compound & symmetry & case & functional & remark & result & observed \\
\hline
Zr3CN & R3c & +1% biaxial strain in the (10-10) plane & DFT (LDA) & - & mean density of states in a window of roughly ±0.2 eV centred on E$_{F}$ 0.744 states/eV per atom; strain energy 3.126 meV atom⁻¹; average in-plane stress (σ$_{xx}$ + σ$_{yy}$)/2 (tensile > 0) 3.486 GPa & - \\
TaWS$_{4}$ & - & sheet & DFT (PBE) & - & mean density of states in a window of roughly ±0.2 eV centred on E$_{F}$ 0.404 states/eV per atom & - \\
TiAlP2 & P-4m2 & - & TPSS & - & mean density of states in a window of roughly ±0.2 eV centred on E$_{F}$ 0.710 states/eV per atom; mean magnitude of the group velocity on the Fermi surface 2.325 10⁵ m/s; spin polarisation near the Fermi level 71.64 %; maximum site-projected spin moment 0.713 μB & - \\
Ba$_{2}$SrSi$_{6}$ & P-3m1 & +1.5% biaxial strain in the (10-10) plane & DFT (PBEsol) & - & mean density of states in a window of roughly ±0.2 eV centred on E$_{F}$ 0.298 states/eV per atom; strain energy 2.988 meV atom⁻¹; average in-plane stress (σ$_{xx}$ + σ$_{yy}$)/2 (tensile > 0) 1.378 GPa & - \\
elemental ruthenium (Ru) & Fm-3m & - & DFT (r2SCAN) & - & mean density of states in a window of roughly ±0.2 eV centred on E$_{F}$ 1.045 states/eV per atom; mean magnitude of the group velocity on the Fermi surface 7.052 10⁵ m/s; G$_{Hill}$ 192.6 GPa; Young's modulus E in the Hill approximation 484.2 GPa; C$_{11}$ 500.8 GPa; C$_{12}$ 248.3 GPa & Ru (hcp, P63/mmc): shear modulus = 173 GPa (298 K, annealed), Young's modulus = 414 GPa (293 K, static) \\
Nb$_{2}$RuAg & P4/mmm & - & DFT (PBEsol) & - & mean density of states in a window of roughly ±0.2 eV centred on E$_{F}$ 0.936 states/eV per atom; mean magnitude of the group velocity on the Fermi surface 3.976 10⁵ m/s & - \\
WCr3N4 & P-6m2 & - & DFT (PBE) & doubtful & mean density of states in a window of roughly ±0.2 eV centred on E$_{F}$ 0.685 states/eV per atom & - \\
ZrVSi$_{2}$ & Pmc2$_{1}$ & on the lattice of ZrTiSi2 & LAK & - & mean density of states in a window of roughly ±0.2 eV centred on E$_{F}$ 0.595 states/eV per atom & - \\
In$_{3}$GaSb$_{2}$Bi$_{2}$ & Cm & - & DFT (PBEsol) & doubtful & mean density of states in a window of roughly ±0.2 eV centred on E$_{F}$ 0.051 states/eV per atom & - \\
CdSnTe$_{2}$ & P4mm & - & DFT (PBE) & - & mean density of states in a window of roughly ±0.2 eV centred on E$_{F}$ 0.409 states/eV per atom & - \\
InGaNAs & P3m1 & - & SCAN & - & mean density of states in a window of roughly ±0.2 eV centred on E$_{F}$ 0.088 states/eV per atom & - \\
Ga2NP & P3m1 & +1% biaxial strain in the (0001) plane & PBE+D3 & - & mean density of states in a window of roughly ±0.2 eV centred on E$_{F}$ 0.082 states/eV per atom & - \\
Nb₂WCN₂ & P3m1 & -0.8% uniaxial strain along [0001] & DFT (PBE) & - & mean density of states in a window of roughly ±0.2 eV centred on E$_{F}$ 0.202 states/eV per atom; strain energy 1.713 meV atom⁻¹; uniaxial stress (+ tensile, − compressive) -5.903 GPa & - \\
white tin (elemental tin) & - & - & DFT (PBE) & - & mean density of states in a window of roughly ±0.2 eV centred on E$_{F}$ 0.482 states/eV per atom; mean magnitude of the group velocity on the Fermi surface 12.67 10⁵ m/s & - \\
HfZrC2 & R-3m & +2% biaxial strain in the (0001) plane, other dimensions held & DFT (LDA) & - & mean density of states in a window of roughly ±0.2 eV centred on E$_{F}$ 0.149 states/eV per atom; strain energy 17.59 meV atom⁻¹; average in-plane stress (σ$_{xx}$ + σ$_{yy}$)/2 (tensile > 0) 11.46 GPa & - \\
WN & P63/mmc & - & DFT (PBEsol) & - & mean density of states in a window of roughly ±0.2 eV centred on E$_{F}$ 0.394 states/eV per atom & - \\
MoReSe$_{4}$ & - & sheet, on the lattice of MoReS4 & DFT (r2SCAN) & - & mean density of states in a window of roughly ±0.2 eV centred on E$_{F}$ 0.377 states/eV per atom & - \\
ordered Si$_{0.125}$Ge$_{0.875}$ & Cm & +2% biaxial strain in the (010) plane & DFT (LDA) & - & mean density of states in a window of roughly ±0.2 eV centred on E$_{F}$ 0.045 states/eV per atom & - \\
CaAgGe & P-62m & - & DFT (PBEsol) & - & mean density of states in a window of roughly ±0.2 eV centred on E$_{F}$ 0.495 states/eV per atom & - \\
La$_{2}$BiO$_{2}$ & I4/mmm & - & WC & - & mean density of states in a window of roughly ±0.2 eV centred on E$_{F}$ 0.159 states/eV per atom & - \\
Nb3Ir & Pm-3n & +2.4% biaxial strain in the (001) plane & PBE+SOC & doubtful: the k-mesh, or the interpolation on it, may be too coarse & mean density of states in a window of roughly ±0.2 eV centred on E$_{F}$ 0.715 states/eV per atom & - \\
nickel monoselenide (NiSe) & P4/nmm & on the lattice of CuSe & DFT (LDA) & - & mean density of states in a window of roughly ±0.2 eV centred on E$_{F}$ 1.342 states/eV per atom; mean magnitude of the group velocity on the Fermi surface 2.905 10⁵ m/s & - \\
TiW$_{2}$N$_{3}$ & I4/mmm & - & r2SCAN+SOC & - & mean density of states in a window of roughly ±0.2 eV centred on E$_{F}$ 0.454 states/eV per atom & - \\
Ga4N3Sb & P3m1 & at 0.5 GPa & rev-vdW-DF2 & - & mean density of states in a window of roughly ±0.2 eV centred on E$_{F}$ 0.137 states/eV per atom & - \\
CoNiSi$_{2}$ & Pmc2$_{1}$ & +3% biaxial strain in the (010) plane & DFT (r2SCAN) & - & mean density of states in a window of roughly ±0.2 eV centred on E$_{F}$ 0.331 states/eV per atom & - \\
TaRu & R-3m & - & DFT (PBE) & - & mean density of states in a window of roughly ±0.2 eV centred on E$_{F}$ 1.185 states/eV per atom; mean magnitude of the group velocity on the Fermi surface 4.270 10⁵ m/s & - \\
CrTiCN & R3m & on the lattice of VTiCN & SCAN & - & mean density of states in a window of roughly ±0.2 eV centred on E$_{F}$ 0.369 states/eV per atom; mean magnitude of the group velocity on the Fermi surface 3.697 10⁵ m/s; spin polarisation near the Fermi level 50.60 %; maximum site-projected spin moment 2.423 μB & - \\
Co$_{2}$Pt$_{2}$SiGe & P-6m2 & - & DFT (PBE) & - & mean density of states in a window of roughly ±0.2 eV centred on E$_{F}$ 0.673 states/eV per atom; spin polarisation near the Fermi level -34.62 %; maximum site-projected spin moment 1.187 μB & - \\
PbCo$_{2}$CO & Fmmm & on the lattice of BaCo2CO & RPBE & - & mean density of states in a window of roughly ±0.2 eV centred on E$_{F}$ 0.520 states/eV per atom; spin polarisation near the Fermi level -2.44 %; maximum site-projected spin moment 0.157 μB & - \\
Fe$_{5}$Pt$_{3}$Ni$_{2}$ & P4/mmm & -4.5% biaxial strain in the (100) plane, other dimensions held & DFT (PBEsol) & - & mean density of states in a window of roughly ±0.2 eV centred on E$_{F}$ 0.818 states/eV per atom; spin polarisation near the Fermi level -34.19 %; maximum site-projected spin moment 2.613 μB; average in-plane stress (σ$_{xx}$ + σ$_{yy}$)/2 (tensile > 0) -31.48 GPa & - \\
BaSrRu$_{2}$O$_{6}$ & Imm2 & +2% biaxial strain in the (001) plane & DFT (LDA) & doubtful & mean density of states in a window of roughly ±0.2 eV centred on E$_{F}$ 0.713 states/eV per atom; strain energy 8.433 meV atom⁻¹ & - \\
SiGe & I-4m2 & - & DFT (PBEsol) & - & mean density of states in a window of roughly ±0.2 eV centred on E$_{F}$ 0.362 states/eV per atom; mean magnitude of the group velocity on the Fermi surface 13.20 10⁵ m/s & - \\